| compound | symmetry | case | theory | E_hull after complete K extraction [meV atom⁻¹] |
|---|---|---|---|---|
| CuKAsO4 | Cc | element: K | r²SCAN | 117 |